| Crystal | Space group | Case | Method | Remark | Result |
|---|---|---|---|---|---|
| CuBiSCl2 | Cmcm, no. 63 | -1% [010] uniaxial strain | PBEsol | doubtful: it relaxed to a cell whose proportions differ from the given one's by over 8% | total energy per atom referenced to zero strain 0.190 meV/atom; uniaxial stress (tension positive) -0.295 GPa |
| Al2AsSb | R3m, no. 160 | +0.8% (10-10) biaxial strain | revPBE+D3(BJ) | - | total energy per atom referenced to zero strain 1.316 meV/atom; average of the two in-plane principal stresses (tension taken as positive) 1.034 GPa |
| Zr2Ti3N5 | I4/mmm, no. 139 | +1.5% biaxial (001) strain at constant perpendicular cell length | PET-MAD-S 1.6 (machine-learned potential) | - | total energy per atom referenced to zero strain 8.878 meV/atom; average of the two in-plane principal stresses (tension taken as positive) 8.524 GPa |
| TiSi6C7 | R3m | +1.5% uniaxial strain along [0001], other dimensions held | PET-OMat-S (machine-learned potential) | - | total energy per atom referenced to zero strain 3.425 meV/atom; uniaxial stress (tension positive) 6.568 GPa |
| WMoSe2Te2 | Cm | -2.4% uniaxial strain along [010] | rev-vdW-DF2 | - | total energy per atom referenced to zero strain 6.549 meV/atom; uniaxial stress (tension positive) -3.837 GPa |
| GeSi2O6 | C2, no. 5 | +2.4% (001) biaxial strain | SevenNet-l3i5 (machine-learned potential) | - | total energy per atom referenced to zero strain 3.404 meV/atom; average of the two in-plane principal stresses (tension taken as positive) 1.642 GPa |
| CoPt2NiSi4 | Pm, no. 6 | -3% biaxial (010) strain at constant perpendicular cell length | MACE-MPA-0 (machine-learned potential) | - | total energy per atom referenced to zero strain 34.87 meV/atom; average of the two in-plane principal stresses (tension taken as positive) -15.05 GPa |
| alpha-quartz SiO2 | - | +3% biaxial (11-20) strain at constant perpendicular cell length | PET-OMat-S (machine-learned potential) | - | total energy per atom referenced to zero strain 7.786 meV/atom; average of the two in-plane principal stresses (tension taken as positive) 3.230 GPa |
| Pb6SeS5 | C2/m, no. 12 | -0.75% (010) biaxial strain | PET-OMat-S (machine-learned potential) | - | total energy per atom referenced to zero strain 0.846 meV/atom; average of the two in-plane principal stresses (tension taken as positive) -0.668 GPa |
| cubic SrTiO3 | Pm-3m, no. 221 | -1% (001) biaxial strain | rigid-ion Morse (force field) | - | total energy per atom referenced to zero strain 1.999 meV/atom; average of the two in-plane principal stresses (tension taken as positive) -2.695 GPa |
| TiNbGe4 | F222, no. 22 | -4.5% (001) biaxial strain | CHGNet 0.3.0 (machine-learned potential) | - | total energy per atom referenced to zero strain 43.07 meV/atom; average of the two in-plane principal stresses (tension taken as positive) -7.939 GPa |
| MgFeO2 | Pmmm, no. 47 | +0.5% (001) biaxial strain | MACE-MPA-0 (machine-learned potential) | doubtful | total energy per atom referenced to zero strain 0.238 meV/atom; average of the two in-plane principal stresses (tension taken as positive) 0.691 GPa |
| Hf2Rh | I4/mcm, no. 140 | -1% (100) biaxial strain | PET-OMAD-S (machine-learned potential) | - | total energy per atom referenced to zero strain 1.088 meV/atom; average of the two in-plane principal stresses (tension taken as positive) -0.930 GPa |
| GaP | R-3m, no. 166 | +3.6% (0001) biaxial strain | PBE | - | total energy per atom referenced to zero strain 26.06 meV/atom; average of the two in-plane principal stresses (tension taken as positive) 5.082 GPa |
| TaRuRhCo | Pmmm, no. 47 | -3% [010] uniaxial strain | PET-OMat-S (machine-learned potential) | - | total energy per atom referenced to zero strain 8.472 meV/atom; uniaxial stress (tension positive) -6.347 GPa |
| AgCu4As3S4 | Pm, no. 6 | +0.75% (001) biaxial strain | PET-MAD-S 1.6 (machine-learned potential) | - | total energy per atom referenced to zero strain 0.653 meV/atom; average of the two in-plane principal stresses (tension taken as positive) 0.711 GPa |
| Ba2TiSnO6 | P4/mmm | -1.5% biaxial strain in the (001) plane | PET-OMat-S (machine-learned potential) | - | total energy per atom referenced to zero strain 5.894 meV/atom; average of the two in-plane principal stresses (tension taken as positive) -4.679 GPa |
| ScBN2 | Cm, no. 8 | +2% biaxial (001) strain at constant perpendicular cell length | CHGNet 0.3.0 (machine-learned potential) | - | total energy per atom referenced to zero strain 8.568 meV/atom; average of the two in-plane principal stresses (tension taken as positive) 6.353 GPa |
| TiAl2 | Cmmm | -1.2% uniaxial strain along [100] | MEAM (force field) | - | total energy per atom referenced to zero strain 0.869 meV/atom; uniaxial stress (tension positive) -1.401 GPa |
| monoclinic MgWO4 | - | +1.6% (100) biaxial strain | PET-OMat-S+D3(BJ) (machine-learned potential) | - | total energy per atom referenced to zero strain 4.430 meV/atom; average of the two in-plane principal stresses (tension taken as positive) 3.925 GPa |
| LaFeSi | P4/nmm | +1% uniaxial strain along [110] | MACE-MPA-0 (machine-learned potential) | - | total energy per atom referenced to zero strain 0.836 meV/atom; uniaxial stress (tension positive) 1.359 GPa |
| HfTiSi2 | P2_1/m, no. 11 | -0.8% [001] uniaxial strain | MACE-MPA-0 (machine-learned potential) | - | total energy per atom referenced to zero strain 0.497 meV/atom; uniaxial stress (tension positive) -1.239 GPa |
| K2NaAlF6 | Fm-3m | -0.75% biaxial strain in the (111) plane | PBE+D3 | - | total energy per atom referenced to zero strain 0.436 meV/atom; average of the two in-plane principal stresses (tension taken as positive) -0.686 GPa |
| KCu2TaSe4 | Ama2, no. 40 | -2% (010) biaxial strain | PET-MAD-S 1.6 (machine-learned potential) | - | total energy per atom referenced to zero strain 3.279 meV/atom; average of the two in-plane principal stresses (tension taken as positive) -1.053 GPa |